DFT results

Within transition-state theory on rev-vdW-DF2//r²SCAN+rVV10, tricarbonyl(trimethylenemethane)ruthenium adsorbed on a full inhibitor layer of ethanethiol (bound by EtSH → C2H5S* + ½ H2; 6.3 per nm²) on clean (0001) facet of Ru (in-plane cell area 1.57 nm², pressure of the gas 10 Pa) (remark: not checked against measurements; with estimated vibrations) is found to have a log10(θ) at adsorption-desorption equilibrium for the intact molecule, 250 °C, reactions ignored of -11.8.
Within r²SCAN+rVV10, an inhibitor layer of methoxytrimethylsilane (bound by SiMe3(OMe) + H* → SiC3H9* + CH4O) on amorphous Al2O3 with 7.2 OH per 100 Å² of surface (1.11 nm² supercell) (remark: this method missed its lab check on layers' densities and losses; one patch of a glass that a learned potential made; sensitive to the site; the slab has a lower form; this layer may not form) is found to have a full-layer coverage, until sites run out or further molecules gain over 0.5 eV less than the first of 2.7 molecules per nm².
Within rev-vdW-DF2, dissociation of adsorbed cyclo[C(CHCH)CCHCHCHCH] into cyclo[C(CHCH)CCCHCHCH]* and H* on Mo(321) (remark: this method missed its lab check) is found to have a barrier height from the adsorbed reactant to the transition state of 0.15 eV.
An O atom (bonded to 2 In at 1.99 Å) in amorphous InGaZnO_x (In/Ga/Zn molar ratio 2/1/1) (pristine, quenched model 5) was studied in r2SCAN (remark: such values missed their lab check; a learned potential made the glass), where its ¹⁷O NMR quadrupolar coupling parameter C_Q equals 5.71 MHz and its EFG tensor asymmetry equals 0.72.
Within transition-state theory on rev-vdW-DF2//r²SCAN+rVV10 (no better than guessing on published processes), the initial uptake of pentakis(dimethylamido)tantalum with no inhibitor on pristine Ru(0001) compared to a-SiO2 with a surface OH density of 4.1 per nm² (precursor supplied at 10 Pa) (remark: this method missed its lab check on sticking probabilities; first steps on ideal surfaces, not a film's selectivity; one patch of a glass that a learned potential made; the slab has a lower form; this approach missed its lab check on selectivity; uptake on Ru(0001) may be too high) is found to have a log10 of the ratio of the uptake rate on Ru(0001) to that on SiO2 at 150 °C of 0.0, a log10 of the ratio of the uptake rate on Ru(0001) to that on SiO2 at 250 °C of 0.0 and a log10 of the ratio of the uptake rate on Ru(0001) to that on SiO2 at 350 °C of 0.0.
An O atom (bonded to 1 In, 2 Ga and 1 Zn; 3.26 Å from the defect) at interstitial H (charge -1; as a hydroxyl; nearest metals Ga at 2.2 Å, Ga at 2.3 Å, Ga at 2.6 Å, Zn at 2.7 Å and Ga at 2.8 Å) in InGaZnO4 quenched into the amorphous state at 270 K ps⁻¹ was studied in HSE06 on r²SCAN geometries (remark: such values missed their lab check; a learned potential made the glass; metals trap two of the electrons, and in HSE06 such forms are almost never as stable as charge +1; includes a lasting rearrangement of the glass), where its ¹⁷O NMR quadrupolar coupling parameter C_Q equals -4.06 MHz.
Within HSE06 ΔSCF on r²SCAN+rVV10 geometries, a surface Zr atom (bonded to 6 O; 1.8 Å below the adsorbate-free surface's top heavy atom) beside reacted HfCp(NMe2)3 (turned into C11H24HfN3 (with H from the slab, on O)) on surface-hydroxylated m-ZrO2(-111) (4.5 OH_br/nm²) (adsorbate coverage of 0.75 per nm²) (remark: its lab check passed, but had no case like this; other products may be lower; less sure, as electrons probably drifted into a level that the hole pulls down; less sure for a transition metal in a compound) is found to have a XPS chemical shift of Zr 3d5/2 from the substrate component of 0.06 eV.
The reaction O-H* + Hf(MeCp)2Me(OMe) → O-Hf(MeCp)2(OMe)* + CH4 (Hf(MeCp)2Me(OMe) = methoxo(methyl)bis(methylcyclopentadienyl)hafnium) at a full inhibitor layer of bis(dimethylamino)dimethylsilane (bound by SiMe2(NMe2)2 + H* → SiC4H12N* + C2H7N; 2.1 per nm²) on amorphous SiO2 with 4.1 OH per 100 Å² of surface (in-plane cell area 1.45 nm², pressure of the gas 10 Pa) was studied in transition-state theory on rev-vdW-DF2//r²SCAN+rVV10 (remark: not checked against measurements; one patch of a glass that a learned potential made; the slab has a lower form; with estimated vibrations), where its log10 of the net rate per site in s⁻¹ at 150 °C, ignoring competing reactions equals -10.5, its log10 of the net rate per site in s⁻¹ at 250 °C, ignoring competing reactions equals -8.9 and its log10 of the net rate per site in s⁻¹ at 350 °C, ignoring competing reactions equals -7.8.
The reaction Si2H6(g) → SiH3* + SiH3* (dissociative adsorption; the two halves go to the two atoms of one dimer) at whichever two nearby dimer atoms give the lowest path (bare Si and bare Si) on clean silicon (001) 2×1 surface under an equibiaxial in-plane strain of +1.5% (2.44 nm² surface cell) was studied in r²SCAN+rVV10, where its Si-Si distance at the transition state (a bond that the reaction forms, shorter of two) equals 2.54 Å, its Si-Si distance at the transition state (a bond that the reaction forms, longer of two) equals 2.84 Å, its d(Si–Si) at the TS (bond cleaved) equals 2.54 Å and its lower limit of the transition-state imaginary frequency equals 258 1/cm.
Within HSE06-D3(BJ)//r²SCAN+rVV10, the reaction (O)2HfCl2* + H2O → (O)2HfCl(OH)* + HCl (co-reactant's ligand exchange; following O-H* + HfCl4 → O-HfCl3* + HCl and then O-H* + O-HfCl3* → (O)2HfCl2* + HCl; the grafted Hf is bonded to two O of the surface) on hydroxylated monoclinic-phase HfO2 (-111), OH site density 2.3 per nm² terminal plus 2.3 per nm² bridging (1.31 nm² surface cell) (remark: not checked against measurements; the reference surface relaxed to a lower form) is found to have an adsorption energy of the reactant before it reacts (negative values mean binding) of -1.51 eV, an overall reaction energy, from separated reactants to separated products of 0.52 eV, an overall reaction energy at the best site found, separated reactants to separated products of 0.43 eV, a ΔE_rxn from the separated reactants to the adsorbed products, prior to desorption of 0.39 eV and an energy of desorption of the gaseous product of 0.12 eV.
Within ωB97M-V//ωB97X-D3(BJ), gaseous InMe2(C2H4) (name: (ethylene)dimethylindium) (remark: not checked against measurements) is found to have an adiabatic IE of 5.45 eV.
o-HfO2 (Pca2₁, polar) with 3.12% of O sites vacant and uncompensated (epitaxially constrained to the polar phase's -2% biaxially strained (111) plane, in its own most stable orientation, Hf32O62 cell) was studied in r²SCAN+rVV10, where its effective coordination number around Hf equals 6.6, its mean bond length around Hf equals 2.114 Å, its effective coordination number around O equals 3.4 and its mean bond length around O equals 2.113 Å.
Within detailed balance with unit sticking on optB88-vdW//rev-vdW-DF2, MoF3 adsorbed on tetragonal MoSi2(110) with mixed Mo/Si termination (remark: the same calculation in rev-vdW-DF2 missed its lab check on binding energies) is found to have a log10 k_des (s⁻¹) at 200 °C of -24.0, a log10 k_des (s⁻¹) at 300 °C of -16.7 and a log10 k_des (s⁻¹) at 400 °C of -11.7.
Within ωB97M-V//ωB97X-D3(BJ), gaseous InMe2(SiH3) (name: dimethyl(silyl)indium) is found to have a Si 3p character of the orbital vacated on vertical ionization of 40 %, a C 2p character of the orbital vacated on vertical ionization of 24 %, an In 5p character of the orbital vacated on vertical ionization of 15 %, a H 1s character of the orbital vacated on vertical ionization of 10 %, a proportion of the orbital vacated on vertical ionisation lying outside the occupied shells of the free atoms of 4 % and a root-mean-square radius of the orbital emptied on vertical ionisation of 2.2 Å.
H_i in GaN (charge +1, atom: Ga with 4 N at 1.88 to 2.43 Å and 1 H at 1.91 Å, 1.9 Å from the defect) was studied in r²SCAN ΔSCF (remark: such values missed their lab check, which had only other elements), where its Ga 2p core-level binding energy shift from the defect-free crystal equals 1.19 eV, its initial-state Ga 2p binding-energy shift with respect to the pristine crystal equals 1.31 eV and its final-state relaxation contribution to the Ga 2p BE shift from the perfect-lattice value equals -0.12 eV.
atomic Cl adsorbed on TiN(111), with a full layer of O in the places of the next N (1.08 adsorbates per nm²) was studied in RPBE (remark: not checked against measurements; an idealized termination; a bond of the surface opens), where its ΔE_ads (negative means binding) equals -3.37 eV and its adsorption energy per half Cl2 molecule consumed, free Cl2 as reference equals -2.07 eV.
CH3CH(CH3)NC(CH3)NC(CH3)CH3 on Al/Ni-terminated NiAl(110) was studied in detailed balance with unit sticking on rev-vdW-DF2 (remark: this method missed its lab check on binding energies), where its log10 k_des (s⁻¹) at 200 °C equals 3.4, its log10 k_des (s⁻¹) at 300 °C equals 6.4 and its log10 k_des (s⁻¹) at 400 °C equals 8.5.
A Ga atom (bonded to 5 O; 2.41 Å from the defect) at interstitial H (charge -1; as a hydroxyl; nearest metals Ga at 2.4 Å, In at 2.5 Å, In at 2.8 Å, Ga at 2.9 Å and Ga at 3.0 Å) in a-In-Ga-O (cation ratio In:Ga = 1:2) was studied in r2SCAN (remark: not checked against measurements; a learned potential made the glass; it may ionize in a larger cell; metals trap two of the electrons, and in HSE06 such forms are almost never as stable as charge +1; without the cell's charged background, about 0.2 eV higher per unit of positive charge; with the core hole its sign may differ), where its Ga 1s binding energy shift in the initial-state approximation, relative to the Ga mean in the pristine film equals 0.09 eV and its defect-induced initial-state shift in the Ga 1s binding energy of the same atom equals -0.02 eV.
Within a collision-limit estimate on r²SCAN-D4//PBE0-D3(BJ), the gas-phase reaction GaF3 → GaF2 + F (remark: not checked against measurements) is found to have an upper-limit estimate of log10(k_∞ / s⁻¹) at T = 200 °C of -36.6, an upper-limit estimate of log10(k_∞ / s⁻¹) at T = 300 °C of -27.2 and an upper-limit estimate of log10(k_∞ / s⁻¹) at T = 400 °C of -20.6.
Within HSE06, oxygen vacancy near the SiO2/GaN(1-100) interface (2-coordinated site (all Si) in amorphous SiO2, 4.3 Å away from interface 2) (remark: one site in one model) is found to have a total spin magnetisation in charge state +1 of 1 μ_B, a minimum Si–Si distance across the vacancy (q = +1) of 4.22 Å and a largest Hirshfeld-projected spin on any one atom, an Si atom, charge state +1 of 0.66 μ_B.
a free-standing (101) slab of tetragonal (P42/nmc) Hf0.5Zr0.5O2 with 2 cation layers (indexed with a = 3.6 Å, b = 3.6 Å, c = 5.2 Å, alternating Hf/Zr layers, coverage of 4 H2O per 45 Å² surface cell on each side) was studied in r²SCAN+rVV10 (remark: not checked against measurements), where its average Bader charge per cation in cation layer 1 from each surface, both sides averaged equals 2.68 e.
Within LAK + defect scattering theory, C_i in Zr4Al3 (P6/mmm) (remark: not checked against measurements) is found to have a direction-averaged residual resistivity per atomic percent in the dilute limit of 57.9 μΩ cm per at.%.
Within r²SCAN+rVV10, SiCl4 adsorbed on the bare (110) facet of W (coverage 0.88 × 10¹⁴ cm⁻², molecular state) (remark: at best metastable, as a reacted form is lower in r2SCAN+rVV10) is found to have a shortest bond length between an Cl atom of the adsorbate and an W atom of the surface of 2.79 Å and a maximum change in Si–Cl bond length upon adsorption of 0.024 Å.
Within a mean-field microkinetic model on optB88-vdW//rev-vdW-DF2 (worse than guessing on published processes), thermal ALD of Ir on Ir(211) from Ir(MeCp)(cod), then N2H4 (doses: 10 Pa for 2 s then 100 Pa for 10 s, with 5 s purges, cod: 1,5-cyclooctadiene) (remark: this model missed its lab check; every site acts as a step edge in the model; the precursor already loosens a ligand as it lands; the model has no sink for the precursor's carbon, so any that stays limits growth; no sign that the precursor is stable) is found to have an ALD window upper limit (scan range 50–400 °C) of 400 °C.
Within r2SCAN, interstitial boron in an m-ZrO2(010) stack contacted on both sides by TiN(001) electrodes, with an O excess of 5.5 nm⁻² (1.2 Å from the outermost atomic plane of the electrode at interface 1, 9.2×10¹³ cm⁻²) (remark: one site in one model) is found to have a number of electrons donated to the metal gate by the defect, Bader partitioning of 1.54, a nearest-neighbor distance of the B atom, to O of 1.35 Å and a q_B(B), the net Bader charge of 2.37 e.
Within detailed balance with unit sticking on RPBE//rev-vdW-DF2, AlCl on Al/Co-terminated CoAl(110) (remark: the same calculation in rev-vdW-DF2 missed its lab check on binding energies) is found to have a log10 k_des (s⁻¹) at 200 °C of -11.5, a log10 k_des (s⁻¹) at 300 °C of -6.7 and a log10 k_des (s⁻¹) at 400 °C of -3.4.